First-principles data

Crystal	Space group	Method	Enthalpy of formation [eV per atom]
tetragonal Al8Si	No. 139	r2SCAN	0.06